When a lattice Hf atom given an initial recoil energy in HfO2 (baddeleyite-type P2_1/c (a < b < c, β = 99°), 7-fold coordinated by O, 192 atoms, T = 0 K, PKA direction ~3° from a bond line, directed away from the bonded atom, 16° from the direction toward a bonded neighbour, 68° from c, passing 0.6 Å from the O atom 2.1 Å ahead, one run at E_PKA = 61.6 eV) is calculated with r2SCAN molecular dynamics, the distance between the recoiling atom and its original site 92.54 fs into the recoil is 3.70 angstrom, the distance between the recoiling atom and its original site 139.33 fs into the recoil is 4.17 angstrom, the distance between the recoiling atom and its original site 206.21 fs into the recoil is 3.93 angstrom, the distance between the recoiling atom and its original site 310.59 fs into the recoil is 3.46 angstrom, the distance between the recoiling atom and its original site 464.34 fs into the recoil is 3.76 angstrom and the distance between the recoiling atom and its original site 696.83 fs into the recoil is 4.65 angstrom.